Ba2SrLa4O9 (R3) by DFT-HSE06 -> energy of formation -3.2 eV/atom
hafnium tantalum tin sulfide HfTaSn₂S₈ (C2/m), Sb_Sn, 1 out of 4 by r2SCAN+D3(BJ) -> substitution energy 1.3 eV
intermetallic Ir₃Rh₅Sn₄ (Pm) by DFT-PBEsol -> transverse speed of sound in a polycrystal 2.318 km/s, elastic Debye temperature 310.4 K
La₈P₄S₃ (C2/m) by BEEF-vdW -> energy of formation -1.8 eV/atom
molybdenum ruthenium telluride Mo₂RuTe₄ (P1̄), (100) facet, 13.8 Å thick layer by SCAN+rVV10 -> theoretical band gap 0.3 eV
Pb₃MgS₂Se₂(101̄0) surface (R3̄m), 5.9 Å thick layer by r2SCAN+rVV10 -> ionization energy 5.0 eV
Mn₃Si (trimanganese silicide) (Fm3̄m), Rh_Si, 12.5% Rh doping by DFT-r2SCAN (remark: doubtful: the cells may be in different spin or electronic states, so their differences needn't come from the stated change) -> density of states within about 0.4 eV of the Fermi level 0.593 states/eV per atom, spin polarisation near the Fermi level 39.82 %, net spin moment of the cell 55.12 μB, largest spin moment on one atom 3.263 μB
magnesium beryllium selenide MgBe₂Se₃ (Cc), (010) facet, 17.3 Å thick layer by HSEsol -> electron affinity 2.9 eV
intermetallic Ru₄Rh₃ (P6₃/m), neutral Rh_Ru (next to 5 Rh and 7 Ru), Ru-rich limit, 28-atom supercell by SevenNet-0 (machine-learned potential) -> defect formation energy -0.2 eV
scandium vanadium oxide Sc₂V₃O₈ (C2/m), F_O (next to 1 Sc and 2 V), 1 out of 16 by DFT-r2SCAN -> lattice constant a 10.61 Å, lattice constant b 5.825 Å, lattice constant c 4.923 Å, mean distance from the doped site to its 3 nearest neighbours 2.095 Å, change in volume per atom 1.246 %
intermetallic Ag₂Au₆Al (Immm) by DFT-r2SCAN -> volume 17 Å³/atom
Ga₇As₅Sb₂ (Imm2), neutral Sb_As (site 3 of 3), 28 atoms per supercell, pure elements as reference by DFT-r2SCAN -> defect formation energy 0.5 eV